Q: What does HSE06 give for Nb3V2Cr (space group Cmmm) (+3.6% biaxial strain in the (001) plane)?
A: The electronic density of states near the Fermi level (within about 0.2 eV) is 0.884 states/eV per atom, the E_strain is 33.82 meV per atom and the direction-averaged in-plane stress σip (positive for tension) is 10.11 GPa.

Q: What does PBEsol give for orthorhombic MnGa (space group Cmcm) (sheared by +3.6% between the [100] and [010] axes)?
A: The lowest Γ-point phonon frequency excluding acoustic modes (imaginary reported as negative) is 70.41 1/cm.

Q: What does PBEsol give for tetragonal HfZr₂PbO₈ (space group I-42m) (under 10 GPa)?
A: The lowest Γ-point phonon frequency excluding acoustic modes (imaginary reported as negative) is 72.63 1/cm, the mean high-frequency relative permittivity is 6.019, the direction-averaged n(0) is 2.453 and the birefringence (ne − no) is -0.139.

Task: estimate the PBEsol result for rhombohedral ordered InP₀.₂Sb₀.₈ (space group R3m).
Answer: Debye temperature from elastic wave velocities 204.1 K

Task: estimate the HSE06 result for trigonal LaAl₂SiSn (space group P3m1).
Answer: volume per atom 24 Å3/atom

Q: What does TM give for trigonal ZrRuBr₆ (space group P31m)?
A: The me* is 1.79 m_e.

Q: What does r²SCAN give for cubic CrCu₃Te₄ (space group P-43m)?
A: The volume per atom is 26 Å3/atom.

Task: estimate the PBE0 result for KAgGa2S4 (space group I-42m).
Answer: theoretical min. direct gap 2.828 eV